Calculated properties

CaMgS2 (space group P4/mmm) was studied in r2SCAN, where its bulk over shear modulus equals 1.43, its longitudinal sound speed equals 7.13 km/s, its transverse sound speed equals 4.29 km/s, its mean sound speed equals 4.74 km/s, its Debye temperature equals 515 K and its minimum lattice thermal conductivity equals 1.2 W/(m K).
ScPtAuIn (space group F-43m) was studied in r2SCAN (remark: metallic, and in good metals electrons carry most of the heat), where its bulk over shear modulus equals 4.27, its longitudinal sound speed equals 3.78 km/s, its transverse sound speed equals 1.60 km/s, its mean sound speed equals 1.81 km/s, its Debye temperature equals 204 K and its minimum lattice thermal conductivity equals 0.56 W/(m K).
Within r2SCAN, cubic Y₆Al₂ON (space group No. 225) (remark: metallic, and in good metals electrons carry most of the heat) is found to have a bulk over shear modulus of 1.39, a longitudinal sound speed of 6.10 km/s, a transverse sound speed of 3.70 km/s, a mean sound speed of 4.08 km/s, a Debye temperature of 438 K and a minimum lattice thermal conductivity of 0.98 W/(m K).
orthorhombic Bi₃Te₄ (space group No. 65) was studied in r²SCAN+rVV10 (remark: metallic, and in good metals electrons carry most of the heat), where its bulk over shear modulus equals 2.67, its longitudinal sound speed equals 2.77 km/s, its transverse sound speed equals 1.38 km/s, its mean sound speed equals 1.55 km/s, its Debye temperature equals 140 K and its minimum lattice thermal conductivity equals 0.28 W/(m K).
orthorhombic Cd₄SeS₃ (space group No. 31) was studied in r²SCAN+rVV10, where its bulk over shear modulus equals 3.95, its longitudinal sound speed equals 4.02 km/s, its transverse sound speed equals 1.75 km/s, its mean sound speed equals 1.97 km/s, its Debye temperature equals 199 K and its minimum lattice thermal conductivity equals 0.48 W/(m K).
rhombohedral Ti₃TaS₈ (space group No. 166) was studied in r²SCAN+rVV10 (remark: metallic, and in good metals electrons carry most of the heat), where its bulk over shear modulus equals 1.83, its longitudinal sound speed equals 4.27 km/s, its transverse sound speed equals 2.40 km/s, its mean sound speed equals 2.67 km/s, its Debye temperature equals 294 K and its minimum lattice thermal conductivity equals 0.69 W/(m K).
Within r2SCAN, KEuP4O12 (space group P21/c) is found to have a bulk over shear modulus of 1.77, a longitudinal sound speed of 5.40 km/s, a transverse sound speed of 3.06 km/s, a mean sound speed of 3.41 km/s, a Debye temperature of 425 K and a minimum lattice thermal conductivity of 1.1 W/(m K).
monoclinic Fe₂Al₃Si₃ (space group No. 14) was studied in r2SCAN (remark: metallic, and in good metals electrons carry most of the heat), where its bulk over shear modulus equals 1.57, its longitudinal sound speed equals 8.09 km/s, its transverse sound speed equals 4.75 km/s, its mean sound speed equals 5.26 km/s, its Debye temperature equals 666 K and its minimum lattice thermal conductivity equals 1.8 W/(m K).
Within r²SCAN+rVV10, monoclinic Ba₅SrS₆ (space group No. 12) is found to have a bulk over shear modulus of 1.72, a longitudinal sound speed of 4.48 km/s, a transverse sound speed of 2.56 km/s, a mean sound speed of 2.84 km/s, a Debye temperature of 267 K and a minimum lattice thermal conductivity of 0.53 W/(m K).
orthorhombic HfZr₂NiRh₂In₃ (space group No. 38) was studied in r2SCAN (remark: metallic, and in good metals electrons carry most of the heat), where its bulk over shear modulus equals 2.43, its longitudinal sound speed equals 4.80 km/s, its transverse sound speed equals 2.48 km/s, its mean sound speed equals 2.77 km/s, its Debye temperature equals 313 K and its minimum lattice thermal conductivity equals 0.78 W/(m K).
triclinic MnV₂TeO₇ (space group No. 2) was studied in r²SCAN+U, where its bulk over shear modulus equals 1.92, its longitudinal sound speed equals 5.01 km/s, its transverse sound speed equals 2.78 km/s, its mean sound speed equals 3.10 km/s, its Debye temperature equals 391 K and its minimum lattice thermal conductivity equals 1.1 W/(m K).
tetragonal NiSiP₂ (space group No. 115) was studied in r2SCAN (remark: metallic, and in good metals electrons carry most of the heat), where its bulk over shear modulus equals 2.52, its longitudinal sound speed equals 6.98 km/s, its transverse sound speed equals 3.55 km/s, its mean sound speed equals 3.98 km/s, its Debye temperature equals 464 K and its minimum lattice thermal conductivity equals 1.2 W/(m K).
Zn2TiO4 (space group Fd-3m) was studied in r2SCAN, where its bulk over shear modulus equals 2.90, its longitudinal sound speed equals 7.10 km/s, its transverse sound speed equals 3.45 km/s, its mean sound speed equals 3.88 km/s, its Debye temperature equals 523 K and its minimum lattice thermal conductivity equals 1.6 W/(m K).
Ca2PdNbO6 (space group P21/m) was studied in r2SCAN, where its bulk over shear modulus equals 2.18, its longitudinal sound speed equals 7.02 km/s, its transverse sound speed equals 3.74 km/s, its mean sound speed equals 4.18 km/s, its Debye temperature equals 542 K and its minimum lattice thermal conductivity equals 1.5 W/(m K).
Within r²SCAN+rVV10, tetragonal LaIrIn₂Te (space group No. 123) (remark: metallic, and in good metals electrons carry most of the heat) is found to have a bulk over shear modulus of 2.13, a longitudinal sound speed of 3.91 km/s, a transverse sound speed of 2.10 km/s, a mean sound speed of 2.35 km/s, a Debye temperature of 228 K and a minimum lattice thermal conductivity of 0.48 W/(m K).
orthorhombic Sr₂RhSi₃ (space group No. 69) was studied in r2SCAN (remark: metallic, and in good metals electrons carry most of the heat), where its bulk over shear modulus equals 1.72, its longitudinal sound speed equals 5.28 km/s, its transverse sound speed equals 3.02 km/s, its mean sound speed equals 3.36 km/s, its Debye temperature equals 351 K and its minimum lattice thermal conductivity equals 0.78 W/(m K).